Calculated properties

PBEsol+D3 run on aluminium thiophosphate in No. 23 (remark: doubtful: it includes the strain energy of another functional's geometry) finished: energy relative to the I-4 structure = 20.70 meV/atom